Simulation summary

trigonal HgCdTe$_2$ (space group P3m1), nitrogen atom occupying a tellurium lattice site (NTe), Wyck. 1a, frac. coords. 0 0 0.37, most defect-favoring growth limit | r²SCAN+rVV10 with HSE06 band edges | defect formation energy at the valence band maximum (q = +1) 4.60 eV | defect formation energy at the valence band maximum (q = 0) 4.03 eV | defect formation energy at the valence band maximum (q = -1) 4.07 eV